Computed values

crystal & system & theory & remark & In 3d core-level binding energy shift relative to the In average in the defect-free film [eV] \\
\hline
amorphous InGaZnO4 of low density (5.24 g/cm³) & In atom (neighbours O at 2.04, 2.08, 2.09, 2.31, 2.41 and 2.44 Å; nearest metal Zn at 2.83 Å), defect-free, quenched sample 4 & r²SCAN ΔSCF & not checked against measurements; a learned potential made the glass & -0.26 \\